DFT results

According to DFT (r2SCAN), germanium (space group Fd-3m) substitutionally doped with oxygen to 3.4×10²⁰ atoms/cm³ (0.781 atomic percent) (periodic array of neutral dopants, at the undoped r2SCAN lattice, site symmetry mm2, no spin-orbit coupling, conduction band edge taken at L) (remark: not checked against measurements; another form is close in energy, and other methods may prefer it; its carriers are neither clearly free nor bound; the valence band edge is ill-defined) has a shift on doping of the fourth-lowest level into which the valence band edge splits of 0.327 eV and a spectral weight of the fourth-lowest level into which the valence band edge splits of 15 %.
According to TASK on r²SCAN geometries, O-doped Ge (Fd-3m, 3.12 at.% substitutional O, 1.4×10²¹ cm⁻³) (periodic array of neutral dopants, at the undoped r2SCAN lattice, site symmetry mm2, no spin-orbit coupling, conduction band edge taken at L) (remark: not checked against measurements; the host is distorted throughout the cell; another form is close in energy, and other methods may prefer it; its carriers are neither clearly free nor bound; the valence band edge is ill-defined) has a shift on doping of the fourth-lowest level into which the valence band edge splits of 0.774 eV and a spectral weight of the fourth-lowest level into which the valence band edge splits of 25 %.